Formula & Space group & Method & Calculated bandgap energy [eV] \\
\hline
Mg3Cd2O4(OH)2 & P-3m1 & DFT-HSE06 & 3.49 \\